Simulation summary

Crystal & Case & Theory & Remark & Result \\
\hline
a-InGaO (In:Ga = 1:5) & O atom (bonded to 3 Ga; 3.16 Å from the defect) at an O vacancy (charge 0; the missing O was bonded to 3 Ga; nearest metals Ga at 1.5 Å, Ga at 1.5 Å, Ga at 3.4 Å, Ga at 3.7 Å and Ga at 3.7 Å) & LAK on r2SCAN geometries & such values missed their lab check; a learned potential made the glass; includes a lasting rearrangement of the glass & ¹⁷O quadrupolar coupling constant C_Q 6.24 MHz \\
amorphous multicomponent oxide with In, Ga and Zn cations in a mole ratio of 1:4:1 & O atom (bonded to 2 Ga and 1 Zn; 3.50 Å from the defect) at interstitial H (charge +1; as a hydroxyl; nearest metals Ga at 2.4 Å, Ga at 2.6 Å, In at 2.6 Å, Zn at 2.8 Å and In at 3.3 Å) & LAK on r2SCAN geometries & such values missed their lab check; a learned potential made the glass; includes a lasting rearrangement of the glass & ¹⁷O quadrupolar coupling constant C_Q 2.81 MHz \\
a-GaZnO (Ga:Zn = 5:1) & O atom (bonded to 3 Ga; 3.91 Å from the defect) at interstitial H (charge -1; as H on metal; nearest metals Ga at 1.7 Å, Zn at 1.7 Å, Ga at 3.0 Å, Ga at 3.1 Å and Ga at 3.2 Å) & r²SCAN & such values missed their lab check; a learned potential made the glass; usually not the lowest form at this charge; includes a lasting rearrangement of the glass & ¹⁷O quadrupolar coupling constant C_Q 4.68 MHz; EFG asymmetry parameter η 0.65 \\
a-InZnO (In:Zn = 5:1) & O atom (bonded to 4 In at 2.09 to 2.38 Å), undefected host, quenched structure no. 5 & r²SCAN & such values missed their lab check; a learned potential made the glass & ¹⁷O quadrupolar coupling constant C_Q 3.26 MHz; EFG asymmetry parameter η 0.43 \\
a-InGaO (In:Ga = 2:1) & O atom (bonded to 3 In at 2.08 to 2.20 Å), undefected host, quenched structure no. 6 & HSE06 on r2SCAN geometries & such values missed their lab check; a learned potential made the glass & ¹⁷O quadrupolar coupling constant C_Q 4.58 MHz \\
a-InGaO (In:Ga = 3:1) & O atom (bonded to 4 In at 2.07 to 2.36 Å), undefected host, quenched structure no. 8 & r²SCAN & such values missed their lab check; a learned potential made the glass & ¹⁷O quadrupolar coupling constant C_Q -1.55 MHz; EFG asymmetry parameter η 0.89 \\
Ga$_{2}$O$_{3}$ in the amorphous phase & O atom (bonded to 3 Ga at 1.83 to 1.98 Å) (the higher in coupling of 2 such), undefected host, quenched structure no. 8 & r²SCAN & such values missed their lab check; a learned potential made the glass & ¹⁷O quadrupolar coupling constant C_Q 5.45 MHz; EFG asymmetry parameter η 0.68 \\
amorphous In-Ga-Zn oxide (In:Ga:Zn = 3:1:1) & O atom (bonded to 2 In and 2 Ga; 3.02 Å from the defect) at an O vacancy with one H 4.0 Å away (charge -1; as H on metal; the missing O was bonded to 2 In and 2 Zn; the metals nearest to the vacant site are Ga at 1.6 Å, In at 1.6 Å, Zn at 2.1 Å, Ga at 3.2 Å and Zn at 3.4 Å) & LAK on r2SCAN geometries & such values missed their lab check; a learned potential made the glass; it may ionize in a larger cell; metals trap two of the electrons, and in HSE06 such forms are almost never as stable as charge +1 & ¹⁷O quadrupolar coupling constant C_Q 3.37 MHz \\